Simulation summary

Cr3Mo2WB6 [C2], on the lattice of Ta3Mo2WB6 by DFT-HSE06 → theoretical energy gap 0.00 eV
In4Cu3 [Cmmm] by DFT-r2SCAN → theoretical energy gap 0.00 eV